Calculations on the gas-phase oxidative addition Ir(EtCp) + SiH2Cl2 → Ir(SiH2Cl)(EtCp)Cl with ωB97X-D3(BJ) yield a reaction entropy at 298 K and 1 bar of -193.3 J/(mol K) and a zero-point contribution to the reaction enthalpy of 7.3 kJ/mol. Calculations on the reaction CH3Cl(g) → CH3* + Cl* (dissociative adsorption) at two neighbouring top atoms (bare Si and bare Si) on otherwise H-terminated 4H-SiC(0001) (0.98 nm² supercell) with r2SCAN+rVV10 (remark: not checked against measurements; its electronic state is in doubt) yield an adsorption energy before reaction (negative if bound) of -0.30 eV and a reaction energy (from the separated reactants to the product) of -4.91 eV. Calculations on the HF2⁻-induced splitting of the Si–N bond of the water-solvated silicon nitride cluster Si(NH2)F2-NHSiH3 (3 added explicit waters, c(etchant) = 1 mol/L, along the associative path) with ωB97M-V/SMD//B3LYP-D4 (remark: this method missed its lab check; no saddle was found, so a constrained structure stands in for it) yield an electronic energy of the third transition state relative to the separated reactants (Si-N breaks) of -40.2 kJ/mol. With ωB97X-D3(BJ), we obtain for gaseous MoCl(CO)4⁻ (singlet, anion of: tetracarbonylchloromolybdenum) a largest C-Mo-Cl angle of 138 degrees. With HSE06-D3(BJ)//r2SCAN+rVV10 with a ωB97M-V cluster correction, we obtain for the etch step (*O)3Si(CF3) + HF(g) → (*O)3SiF + CHF3(g) (HF replacing CF3) on hydroxylated (101) face of α-cristobalite (SiO2) bearing 4.9 Q³ silanols per nm² (cell area 1.63 nm²) (remark: r2SCAN+rVV10 missed its lab check on barriers) an activation barrier (from the adsorbed state) of 2.56 eV, a transition-state energy (relative to the separated reactants) of 1.89 eV and a reverse barrier (from the adsorbed products) of 3.96 eV. Calculations on the reaction N2H4* → NH2NH* + H* on Ru(0001) precovered with 0.6 cymene per nm² (1.59 nm² cell, cymene: p-cymene) with harmonic transition-state theory on optB88-vdW//rev-vdW-DF2 (remark: the same calculation in rev-vdW-DF2 missed its lab check on clean surfaces' barriers; any barrier to entering the layer is left out) yield a log10 of the reaction probability per collision from the gas (300 °C, if the layer doesn't block it) of 0.0. Calculations on MoCl5(a) + H(a) → MoCl4(a) + HCl(a) on Mo5Si3(110) (Si-terminated) with harmonic transition-state theory on rev-vdW-DF2 (remark: this method missed its lab check on barriers; a bond is so stretched that an adsorbate may be little more than its pieces; only an estimate, as no saddle converged; further bonds break past the saddle) yield a log10 of the backward rate constant in s⁻¹ (300 °C, per site at unit coverages) of 0.0. Calculations on an interstitial Al atom (Al_i) in beta-silicon nitride with G0W0 from r2SCAN + r2SCAN relaxation energies (remark: a lower state may be missing; a charge may not be stable; an unsure finite-size correction; the carriers may be the host's own; the host's gap may be too narrow; a doubtful quasiparticle; not converged with the cell's size; not checked against measurements) yield a transition level above valence band (-3/-4) of 6.27 eV. Calculations on CH3CH2CH2C/Rh(211) with rev-vdW-DF2 yield a shortest bond from adsorbate C to surface Rh of 2.10 Å and a longest C-C bond length within the adsorbate of 1.53 Å. With r2SCAN-D4/SMD//B3LYP-D4, we obtain for the solution-phase oxidation by HO2⁻ of the Si–Sn linkage in Si(OH)3–SnH3 (a cluster mimicking SiGeSn, with water as solvent) (3 additional explicit water molecules, 1 M etchant, stepwise oxidation) (remark: this method missed its lab check) a Gibbs energy of the reactant complex relative to the separated reactants (25 °C) of -26.8 kJ/mol, a Gibbs energy of the first transition state relative to the separated reactants (Si-O forms, 25 °C) of 11.7 kJ/mol, a Gibbs energy of the intermediate relative to the separated reactants (adduct, 25 °C) of -25.1 kJ/mol and a Gibbs energy of the product complex relative to the separated reactants (25 °C) of -465.2 kJ/mol. With r2SCAN+rVV10, we obtain for the reaction Si2H6(g) + H* → SiH3* + SiH4(g) (exchange with a surface group; the molecule's Si atom gives one of its own H atoms to the leaving group, and takes the surface's) at a surface Si atom on hydrogen-covered silicon (001)-2×1 surface with its in-plane lattice parameter changed by −1.5% (2.29 nm² supercell) a Si-Si distance at the transition state (a bond that the reaction forms) of 3.08 Å, a Si-H distance at the transition state (a bond that the reaction forms, shorter of two) of 1.57 Å, a Si-H distance at the transition state (a bond that the reaction forms, longer of two) of 2.25 Å, a Si-Si distance at the transition state (a bond that the reaction breaks) of 2.59 Å, a Si-H distance at the transition state (a bond that the reaction breaks, shorter of two) of 1.51 Å and a Si-H distance at the transition state (a bond that the reaction breaks, longer of two) of 1.81 Å. Calculations on interstitial molecular O2 in amorphous gallium zinc oxide (Ga:Zn = 1:5) (site bordering a void, geometry at charge 0: spin-triplet O2, one O without metal bonds, the other with d(O–Zn) = 2.47 Å) with HISS (remark: a learned potential made the glass; not checked against measurements, and a related check on crystals missed; one site in one model; includes a lasting rearrangement of the glass) yield an effective correlation energy U of -0.17 eV. With rev-vdW-DF2 with spin-orbit coupling, we obtain for monolayer H-MoTe2 on a polar monolayer of CuInP2S6 (√3×√3 on 1×1 cells, rotated by 30°, the polar layer strained to fit, the polar layer's dipole away from H-MoTe2, which lies on its side without the Cu) (remark: not checked against measurements) a valence band offset (H-MoTe2's edge minus the polar layer's) of 1.335 eV, a valence band edge of H-MoTe2 relative to the vacuum below the polar layer of -4.650 eV, a conduction band offset (H-MoTe2's edge minus the polar layer's) of 0.729 eV and a conduction band edge of H-MoTe2 relative to the vacuum below the polar layer of -3.621 eV. With rev-vdW-DF2, we obtain for the reaction AlH3(N(CH3)3)* → AlH3* + N(CH3)3* on Al/Rh-terminated RhAl(110) (remark: this method puts whole depositions too far uphill) a reaction energy (each species adsorbed separately) of 0.31 eV. Calculations on the O-As pair (O_i–As_Ge) in diamond-cubic germanium (experimental lattice constants, q = +1) with r2SCAN meta-GGA yield a Bader charge of Ge (one atom 4.8 Å from the defect's centre) of 0.00 e, a Bader charge of Ge (one atom 5.0 Å from the defect's centre) of -0.02 e and a Bader charge of Ge (one atom 5.3 Å from the defect's centre) of 0.00 e. With PBE0-D3(BJ) on r2SCAN+rVV10 geometries, we obtain for the reaction Si-C + NH3 → Si-NH2 + H-C of one molecule with one Si-C bond in amorphous hydrogenated silicon carbide (a-SiC:H) containing 42 at.% hydrogen (Si40C44H60 model) (one site selected for low TS energy, d(Si–C) = 1.92 Å, attacked Si with 1 H and 3 C neighbors, leaving C with 4 Si, ∠Si–C–Si = 82°, 110°, 130° from the attacked bond) (remark: the glass is a bond-switching model) a calculated gap of the cell at Γ (before the molecule comes) of 4.47 eV. Calculations on HfCl4 adsorbed on a full inhibitor layer of 3-hexyne (bound by hexyne + H* → C6H11*; 2.5 per nm²) on amorphous HfO2 with 6.7 OH/nm² (surface cell area 1.19 nm²) with r2SCAN+rVV10 (remark: one patch of a glass that a learned potential made) yield a shortest distance from the molecule's Cl to the surface's Hf of 2.79 Å, a shortest distance from the molecule's Hf to the surface's O of 2.15 Å, a height of the precursor's Hf above the undisturbed layer's top heavy atom of -2.5 Å and a net Bader charge of the adsorbed molecule of -0.13 e. With r2SCAN meta-GGA, we obtain for an O atom (neighbours In at 2.07 Å (which has 6 O), In at 2.10 Å (6 O), In at 2.10 Å (5 O); 2.62 Å from the defect) at interstitial H (charge -1; as H on metal; nearest metals In at 1.8 Å, In at 2.1 Å, In at 3.1 Å, In at 3.5 Å and In at 3.7 Å) in amorphous In-Ga oxide (In:Ga = 3:1) (remark: such values missed their lab check; a learned potential made the glass; usually not the lowest form at this charge) a quadrupole coupling C_Q of ¹⁷O of 5.77 MHz and a field-gradient asymmetry η of 0.23. Calculations on an O atom (bonded to 4 In; 3.09 Å from the defect) at interstitial H (charge +1; as a hydroxyl; nearest metals In at 2.6 Å, Zn at 2.6 Å, In at 2.7 Å, In at 2.9 Å and In at 3.0 Å) in amorphous In-Zn-O with In:Zn = 1:1 with LAK on r2SCAN geometries (remark: such values missed their lab check; a learned potential made the glass; includes a lasting rearrangement of the glass) yield a quadrupole coupling C_Q of ¹⁷O of -2.33 MHz. With transition-state theory on PBE0-D3(BJ), we obtain for the gas-phase reaction GeMe3(NEt2) → GeHMe3 + EtN=CHMe (remark: not checked against measurements) a log10 of the high-pressure rate constant in s⁻¹ (200 °C) of -20.5, a log10 of the high-pressure rate constant in s⁻¹ (300 °C) of -14.6 and a log10 of the high-pressure rate constant in s⁻¹ (400 °C) of -10.4. With RPBE//rev-vdW-DF2, we obtain for the decomposition of adsorbed Ru(CH3CH(CH2)CH3)Cl3 into adsorbed RuCl3 and adsorbed CH3CH(CH2)CH3 on the Al-terminated (100) surface of RuAl (remark: this method puts whole depositions too far uphill; a bond is so stretched that an adsorbate may be little more than its pieces) a reaction energy (each species adsorbed separately) of 0.01 eV. Calculations on F⁻ attack on a Si(OH)3-OSiH3 cluster representing SiO2 with Si–O bond rupture in aqueous medium (1 further explicit water, etchant at 1 mol/L, associative path) with LC-ωPBE-D3(BJ)/SMD//B3LYP-D4 (remark: this method missed its lab check; with so few waters the separated reactants lie too high, so the etchant seems too reactive) yield a Gibbs energy of the reactant complex relative to the separated reactants (25 °C) of -13.5 kJ/mol, a Gibbs energy of the first transition state relative to the separated reactants (Si-F forms, 25 °C) of 13.0 kJ/mol, a Gibbs energy of the intermediate relative to the separated reactants (adduct, 25 °C) of -9.9 kJ/mol, a Gibbs energy of the second transition state relative to the separated reactants (Si-O breaks, 25 °C) of 32.3 kJ/mol and a Gibbs energy of the product complex relative to the separated reactants (25 °C) of 8.6 kJ/mol. With optB88-vdW//r2SCAN+rVV10, we obtain for the reaction [C5H14NSi]* + Hf(MeCp)2Me(OMe) → Me* + [C5H14NSi]Hf(MeCp)2(OMe)* (Hf(MeCp)2Me(OMe) = methoxo(methyl)bis(methylcyclopentadienyl)hafnium) at a full inhibitor layer of (dimethylamino)trimethylsilane (bound by SiMe3(NMe2) → SiC5H14N* + ½ H2; 2.0 per nm²) on bare W(110) (1.48 nm² cell) (remark: not checked against measurements; from a constrained structure, not a true saddle) a transition-state energy (relative to the separated reactants) of 1.53 eV and an activation barrier (from the adsorbed state) of 2.31 eV. With rev-vdW-DF2, we obtain for Al substituting for Co at the coincidence interface of Si-terminated CoSi2(111) with two sheets of graphene (one solute atom per 1.10 nm², matched at 3:7 surface cells, rotated by 10.9°, graphene strained by 0.1% and 0.1%) (remark: not checked against measurements; an idealized interface, with no sites tried inside the graphene) a segregation energy from a substitutional site in bulk CoSi2 (negative if bound) (most stable site) of -1.56 eV. Calculations on the first intermediate in the aqueous cleavage of the B-O bond of B(OH)2-OB(OH)2 (a cluster model of B2O3) by HF with H3O⁺ (3 further explicit waters, etchant at 1 mol/L, its parts already together, associative path; at this point: adduct) with B3LYP-D4/C-PCM yield a B-O distance (bond to the leaving group) of 1.428 Å, a B-F distance (new bond) of 1.410 Å and an angle between the new bond and the bond to the leaving group of 113 degrees. Calculations on the gas-phase reaction [GaMe2(OEt)]2 → 2 GaMe2(OEt) with a collision-limit estimate on CCSD(T)//PBE0-D3(BJ) (remark: not checked against measurements) yield a log10 of an upper bound on the high-pressure rate constant in s⁻¹ (200 °C) of -1.1, a log10 of an upper bound on the high-pressure rate constant in s⁻¹ (300 °C) of 2.6 and a log10 of an upper bound on the high-pressure rate constant in s⁻¹ (400 °C) of 5.2. Calculations on the gas-phase reaction CH3C(O)OH + cyclo[NHSiH2NHSiH2] → CH3C(O)OSiH2NHSiH2NH2 (second reactant: a molecular model of a silazane ring of two Si; surface modeled: silicon nitride) with transition-state theory with Eckart tunneling on PBE0-D3(BJ)//ωB97X-D3(BJ) (remark: not checked against measurements; a structure keeps a stray imaginary mode; overstated, as the saddle lies below the reactants) yield a log10 of the rate constant in cm³ molecule⁻¹ s⁻¹ (100 °C, high-pressure limit) of -10.7, a log10 of the rate constant in cm³ molecule⁻¹ s⁻¹ (200 °C, high-pressure limit) of -11.5, a log10 of the rate constant in cm³ molecule⁻¹ s⁻¹ (300 °C, high-pressure limit) of -12.1 and a log10 of the rate constant in cm³ molecule⁻¹ s⁻¹ (400 °C, high-pressure limit) of -12.5. With r2SCAN+rVV10, we obtain for Gd-substituted wurtzite GaN (8.33% cation-site substitution) ((0001) film, biaxial strain ε = +3%, one quasi-random cation arrangement in a Ga44Gd4N48 cell) an effective coordination number of Ga of 4.0, a mean bond length of Ga of 1.980 Å, an effective coordination number of Gd of 4.1, a mean bond length of Gd of 2.269 Å, an effective coordination number of N of 3.8 and a mean bond length of N of 1.989 Å. Calculations on the reaction MoO2I2* + B* → MoO2I* + BI* on Mo(110) with harmonic transition-state theory on RPBE//rev-vdW-DF2 (remark: a bond is so stretched that an adsorbate may be little more than its pieces) yield a log10 of the backward rate constant in s⁻¹ (300 °C, per site at unit coverages) of 7.4. Calculations on the gas-phase dissociative ionization e⁻ + Ga(MeCp)Me2 → Ga(MeCp)Me⁺ + CH3 + 2 e⁻ with ωB97M-V//ωB97X-D3(BJ) (remark: not checked against measurements) yield a thermochemical threshold energy at 0 K of 8.33 eV. Calculations on Hf0.5Zr0.5O2:(Gd,F) in the polar Pca2₁ phase, 6.25% cation-site Gd and 3.12% anion-site F (fully relaxed (zero stress), one Hf15Zr15Gd2O62F2 SQS realization, single ferroelectric domain, Voigt axes 1 ∥ long lattice vector and 3 ∥ P counted from fluorite) with r2SCAN meta-GGA (remark: not checked against measurements) yield an elastic constant C11 of 352 GPa, an elastic constant C22 of 386 GPa, an elastic constant C33 of 380 GPa, an elastic constant C23 of 128 GPa, an elastic constant C13 of 105 GPa and an elastic constant C12 of 138 GPa. Calculations on a single B adatom on monolayer MoS2 with r2SCAN+rVV10 (remark: not checked against measurements; one such structure, met by chance) yield an adsorption energy from the free atom, once it has entered or rearranged the surface of -3.442 eV.